{"compound": "4H-SiC", "space_group": "No. 186", "system": "zinc-for-carbon substitution (ZnC), polytype 4H, h-type C site, defect charge +1, unpaired electrons: 3, carrier scattering omitted, 1E20 defects/cm3, temperature 300 K, relaxation-time approx.", "method": "r2SCAN + T-matrix and Boltzmann transport", "remark": "this method missed its lab check on dopants that give free carriers; the defect's scattering is probably a little low; leaves out scattering by the defect's spin or reorientation", "frequency below which phonons carry 50% of the heat [THz]": 2.6, "phonon mean-free-path threshold below which 50% of heat conduction occurs [nm]": 1400}
{"compound": "amorphous In-Ga-Zn oxide (In:Ga:Zn = 5:1:3)", "system": "O atom (neighbours Zn at 1.96 Å (which has 4 O), Zn at 2.09 Å (5 O), In at 2.16 Å (6 O), In at 2.18 Å (6 O)), defect-free, quenched sample 1, 1 eV broadening, energy scale calibrated to ZnO's measured peak", "method": "LAK with a full core hole on r2SCAN geometries", "remark": "such values missed their lab check; a learned potential made the glass", "oxygen K-edge XAS onset (0.25 Mb cross-section threshold) [eV]": 531.93, "O K-edge XAS intensity-weighted average energy (IWAE, 528–548 eV) [eV]": 538.26, "O K-edge XAS peak position (1st of 2 peaks) [eV]": 533.7, "O K-edge NEXAFS peak energy (2nd peak out of 2) [eV]": 538.3}
{"compound": "Si", "space_group": "No. 227", "system": "recoiling Si atom, single 15.7 eV recoil event, 4 Si nearest neighbours, 144-atom supercell at 0 K, initial velocity ~3° from [221] and 19° from the vector to one of those neighbours, aimed to miss the Si atom 2.2 Å ahead by 0.8 Å", "method": "r2SCAN molecular dynamics", "potential energy increase ΔU with respect to the ideal lattice after 37.65 fs [eV]": 7.95, "potential energy increase ΔU with respect to the ideal lattice after 55.36 fs [eV]": 11.49, "potential energy increase ΔU with respect to the ideal lattice after 86.27 fs [eV]": 13.62}
{"compound": "In-Ga-Zn oxide (amorphous, 4:2:3 metal atomic ratio)", "system": "O atom (neighbours Ga at 1.86 Å (which has 4 O), Ga at 1.87 Å (4 O), In at 2.18 Å (6 O)), defect-free quenched configuration #3, spectral broadening 1 eV, measured ZnO peak used as the energy calibration standard", "method": "LAK with a full core hole on r2SCAN geometries", "remark": "not checked against measurements; a learned potential made the glass", "absolute height of the 1st of 3 peaks in the oxygen K-edge absorption spectrum [Mb]": 0.99, "peak absorption cross section at the oxygen K edge (2nd peak out of 3) [Mb]": 1.02, "O K-edge NEXAFS cross section at the 3rd of 3 maxima [Mb]": 0.38}
{"compound": "an isolated pair of neutral Rb and Pt atoms", "system": "lowest electronic state found, relative to the separate atoms", "method": "scalar-relativistic PBE0", "remark": "not checked against measurements", "interaction energy at a separation of 0.8 Å [eV]": 625.0, "interaction energy at a separation of 0.9 Å [eV]": 381.5, "interaction energy at a separation of 1 Å [eV]": 234.9}
{"compound": "a-HfO₂ with a surface OH coverage of 6.7 per nm²", "system": "reaction O-H* + Zr(NMe2)4 → O-Zr(NMe2)3* + HNMe2 (Zr(NMe2)4 = tetrakis(dimethylamido)zirconium), 1.19 nm² slab cell, gas phase at 10 Pa", "method": "transition-state theory on optB88-vdW//r2SCAN+rVV10", "remark": "r2SCAN+rVV10 missed its lab check on sticking probabilities; an upper limit; no saddle was found; one patch of a glass that a learned potential made; with estimated vibrations", "log10 of the net turnover frequency in s⁻¹ at 150 °C, neglecting competing reactions": 4.2, "log10 of the net turnover frequency in s⁻¹ at 250 °C, neglecting competing reactions": 4.1, "log10 of the net turnover frequency in s⁻¹ at 350 °C, neglecting competing reactions": 4.1, "log10 of the net turnover frequency in s⁻¹ at 450 °C, neglecting competing reactions": 4.1}
{"compound": "SiO₂ (amorphous, Si-CH₃ coverage 4.1 nm⁻²)", "system": "O atom (in a molecule with no bond to the surface; bonded to C) of intact adsorbed CF3COOH, 0.69 nm⁻² coverage", "method": "r2SCAN on r2SCAN+rVV10 geometries", "remark": "one small patch, and a learned potential made the glass", "Bader charge on O in the ground state [e]": -1.16, "Bader charge of O with the core hole (hole charge included) [e]": -0.65, "gain in QTAIM electron population of the adsorbate due to the core hole (exaggerates the charge transfer)": 0.07}
{"compound": "CH₃OH* + Cl* → CH₃O* + HCl* on Rh(111) (6.0 Cl/nm² precoverage)", "system": "lateral cell area: 1.01 nm²", "method": "rev-vdW-DF2", "remark": "this method missed its lab check on clean surfaces' barriers", "reaction barrier referenced to the separately adsorbed reactants [eV]": 1.63, "transition-state energy relative to the separately adsorbed products [eV]": 0.52}
{"compound": "interstitial hydrogen in amorphous InGaZnO₄ quenched at 3 K/ps", "method": "DD-PBE0 + transition-state theory with r2SCAN prefactors", "remark": "a learned potential made the glass; the activation energy is too high, to judge by measurements", "SD over samples of the activation energy for defect diffusion (charge +1, 100–400 °C) [eV]": 0.20}
{"compound": "initially bare wurtzite ZnO(101̄0) with 4.5 × 10¹⁴ O cm⁻² each replaced by 2 F", "system": "A = 1.34 nm² per surface cell", "method": "HSE06//r2SCAN+rVV10", "vacuum level shift relative to the unmodified surface, referenced to the electrostatic potential deep in the slab [eV]": 1.37}
{"compound": "Al", "space_group": "No. 225", "system": "step along [011] on the (100) surface, obtained from the unreconstructed stepped (11 1̄ 1) surface with single-layer steps and 15.6 Å terraces", "method": "RPBE on rescaled PBEsol geometries", "remark": "the same calculation in r2SCAN+rVV10 missed its lab check; not converged with the slab's thickness or the k-mesh", "energy to form one repeat length of step edge [meV]": 99, "ledge energy per unit length [meV/Å]": 34.6}
{"compound": "SiH(CH₃)₃ on Cu(111)", "method": "rev-vdW-DF2", "shortest H–Cu bond length between adsorbate and surface [angstrom]": 1.73, "C-Si bond length of the adsorbed species [angstrom]": 1.87, "Si-H bond length of the adsorbed species [angstrom]": 1.55}
{"compound": "HF-mediated Ge–O bond scission in the GeO₂ model cluster Ge(OH)₃-OGeH₃ in water", "system": "associative pathway, 3 additional explicit waters, etchant concentration 1 mol/L", "method": "LC-ωPBE-D3(BJ)/SMD//B3LYP-D4", "remark": "this method missed its lab check; the change with temperature is unreliable", "log10 of the pseudo-first-order Eyring rate constant per bond in s⁻¹ at 80 °C and 1 mol/L etchant": 4.2}
{"compound": "the gas-phase dissociative electron attachment e⁻ + SnCl3(OAc) → SnCl3 + OAc⁻", "method": "PBE0-D3(BJ)//ωB97X-D3(BJ)", "remark": "not checked against measurements", "reaction threshold energy from thermochemistry at 0 K [eV]": 0.35}
{"compound": "cleavage of the Si–O bond in SiH₃-OH by aqueous HF₂⁻", "system": "associative pathway, 3 additional explicit waters, etchant concentration 1 mol/L", "method": "LC-ωPBE-D3(BJ)/SMD//B3LYP-D4", "remark": "this method missed its lab check", "Δ‡G at 25 °C (greatest increase from the reactants or any preceding local minimum) [kJ mol⁻¹]": 61.5, "log10 of the pseudo-first-order Eyring rate constant per bond in s⁻¹ at 25 °C and 1 mol/L etchant": 2.0}
{"compound": "an isolated pair of neutral Be and Y atoms", "system": "lowest electronic state found, head-on collision, by centre-of-mass energy", "method": "scalar-relativistic CCSD(T)", "remark": "not checked against measurements; less sure, as one determinant describes the pair poorly", "distance of closest approach at 3 eV [angstrom]": 1.779, "distance of closest approach at 10 eV [angstrom]": 1.358}